DFT results

crystal & case & theory & remark & result \\
\hline
aqueous cleavage of the Ga-O bond of Ga(OH)2(H2O)-OZn(OH)(H2O)2 (a cluster model of an oxide of In, Ga, Zn or Sn, such as IGZO or ITO) by HF with H3O⁺ & 3 further explicit waters, etchant at 1 mol/L, its parts already together, a path on which the metal first binds the new group & ωB97M-V/C-PCM//B3LYP-D4 & this method missed its lab check; includes the metal's uptake of water; the metal may hold too few waters; forms with a further bridge, which can be much lower, were left out & G(reactant complex) − G(separated reactants) at 25 °C -85.2 kJ/mol; G_rel of the 1st TS (forming Ga–F bond, 25 °C, zero at separated reactants) -43.8 kJ/mol; relative Gibbs energy ΔG of the intermediate (bond uncleaved, incoming non-water group bound to the metal, 25 °C, separated reactants as zero) -126.5 kJ/mol; free-energy change from the separated reactants to the second transition state (Ga–O bond scission accompanied by hydrogen transfer) at 25 °C -56.7 kJ/mol; relative Gibbs energy of the post-reaction complex (25 °C, separated reactants as zero) -105.4 kJ/mol \\
homogeneous gas-phase protolytic reaction between BCl3 and HN(CH3)2 producing BCl2N(CH3)2 and HCl & - & CCSD(T)//ωB97X-D3(BJ) & - & Δ_rH(298 K) -71.3 kJ/mol \\
β-Si3N4(0001) with 6.0 NH2 and 6.0 NH per nm² & surface N atom (bonded to 3 Si, and to Ru of the adsorbate; 1.1 Å below the adsorbate-free surface's top heavy atom) beside the adsorbed product of the step N-H* + RuCp2 → N-Ru(C5H5)* + CpH, coverage 0.67 per nm² & PBEsol ΔSCF on r2SCAN+rVV10 geometries & its lab check passed, but had no case like this; the product may have lower forms & N 1s core-electron binding energy (CEBE) from the adsorbate-free substrate's vacuum level on a scale anchored to one measured line 401.14 eV; N 1s core-level shift with respect to the substrate line 0.59 eV \\
H/AlN(000-1) & reaction SiH4(g) + H* → SiH3* + H2(g) (exchange with a surface group; the molecule's H atom bonds to the surface group's H atom, and the rest of the molecule stays on the surface) at a surface N atom, H on three top atoms in four, 1.00 nm² cell & ωB97M-V//r2SCAN+rVV10 & not checked against measurements & ΔE_ads before reaction (negative if bound) -0.43 eV; reaction energy from separated reactants to separated products -0.33 eV; E_rxn with the gaseous product still adsorbed, relative to the separated reactants -0.45 eV; desorption energy E_des (gaseous product) 0.12 eV \\
alpha-quartz SiO2 & Fe on the Si site (Fe_Si), net spin 5 μB at charge -1 and 4 μB at charge -2 & HISS + one-dimensional multiphonon theory with HSE06 coupling & the repulsion is overstated; depends on where the coupling is taken; such values missed their lab check badly, and real capture can be far faster & direct nonradiative multiphonon electron capture cross section at T = 300 K, initial charge state -1 2.3e-21 cm² \\
gaseous NH2NHCH2 & - & ωB97M-V//ωB97X-D3(BJ) & not checked against measurements & adiabatic IP 5.96 eV \\
[Ti(C3H4O3)(OH)2(H2O)2] dissolved in water & octahedral, singlet, ligand bound by 1 alcohol O and 1 carboxyl O; ligand, in any protonation state: L-lactate & B3LYP-D4/C-PCM with 12 explicit outer waters & - & mean bond length from Ti to the ligand's alcohol O 1.844 Å; average Ti–O(carboxyl) bond length 2.086 Å; average titanium–hydroxide bond distance 1.856 Å; average Ti–OH₂ bond length 2.135 Å; number of solute–H···OH₂ hydrogen bonds to the outer waters 5; number of hydrogen bonds accepted from outer-sphere water molecules 5 \\
gas-phase dissociative ionization e⁻ + Al(nPr)Cl2 → Al(nPr)Cl⁺ + Cl + 2 e⁻ & - & B2GP-PLYP-D3(BJ)//ωB97X-D3(BJ) & not checked against measurements & thermochemical onset at 0 K 11.61 eV \\
La,H-codoped polar orthorhombic ZrO2 (Pca2₁) with La on 6.25% of cation sites and H on 3.12% of anion sites & stress-free, one quasi-random Zr30La2O62H2 cell & r2SCAN+rVV10 & - & effective coordination number of H 2.9; average first-shell bond length of H 2.113 Å \\
pair of neutral Cd and Ir atoms in vacuum & lowest electronic state found, classical scattering by the repulsive part of the potential, by centre-of-mass energy & scalar-relativistic PBE0 & not checked against measurements & diffusion cross section at 100 eV 5.47 Å²; diffusion cross section at 300 eV 3.57 Å²; diffusion cross section at 1000 eV 2.08 Å²; diffusion cross section at 3000 eV 1.18 Å² \\
the reaction NO* → N* + O* on Al/Co-terminated CoAl(110) & - & RPBE//rev-vdW-DF2 & - & E_a from the adsorbed reactant 0.59 eV \\
pair of neutral V and Hf atoms in vacuum & lowest electronic state found, classical scattering by the repulsive part of the potential, by centre-of-mass energy & scalar-relativistic LDA & not checked against measurements & diffusion cross section at 100 eV 3.84 Å²; diffusion cross section at 300 eV 2.52 Å²; diffusion cross section at 1000 eV 1.46 Å²; diffusion cross section at 3000 eV 0.791 Å² \\
O at the Σ5 (210)[001] symmetric tilt grain boundary in fcc Rh & most stable site, one solute atom per 0.81 nm² & r²SCAN & - & nearest Rh neighbour distance from the O solute 1.99 Å; Q_Bader(O solute) -0.91 e; Voronoi cell volume of the O solute 11.3 Å3 \\
amorphous In-Ga-Zn oxide (In:Ga:Zn = 1:2:1) & Ga atom (neighbours O at 1.80, 1.82 and 1.86 Å; nearest metal Ga at 2.83 Å; 1.83 Å from the defect) at an O vacancy (charge +1; the missing O was bonded to 3 Ga; nearest metals Ga at 1.8 Å, Ga at 1.8 Å, Ga at 2.4 Å, Ga at 3.3 Å and Zn at 3.4 Å) & HSE06 on r2SCAN geometries & not checked against measurements; a learned potential made the glass; this method's Ga and In couplings were 30 to 70% too small in two measured radicals; the isotropic part lacks core polarization; this form is never the stable one in HSE06 & isotropic hyperfine parameter for ⁶⁹Ga 490 MHz; ⁶⁹Ga hyperfine tensor eigenvalue closest to zero 443 MHz; intermediate-magnitude principal component of the gallium-69 hyperfine interaction 446 MHz; principal value of A(⁶⁹Ga) with the largest magnitude 582 MHz \\
gas-phase reaction BiH2(iPr) → BiH + C3H8 & - & r2SCAN-D4//PBE0-D3(BJ) & not checked against measurements; the products need a change of spin & one-step enthalpic barrier at 298 K 136.9 kJ/mol \\
oxygen vacancy (V_O) in the vicinity of the Al2O3/Ge(001) interface & 3.5 Å into the amorphous Al2O3 from interface 1, the upper (001) face of Ge against Al2O3, at a site bonded to 3 Al & TASK & one site in one model; a metastable level in HSE06; the same calculation in HSE06 missed its lab check & Fermi energy relative to the Ge VBM at which charge states +1 and 0 are equally stable 0.58 eV \\